Computed values

| Compound | Space group | Method | Remark | ΔH_f [eV atom⁻¹] |
|---|---|---|---|---|
| V5Ir | Cmmm, no. 65 | TPSS | doubtful: it includes the strain energy of another functional's geometry | -0.36 |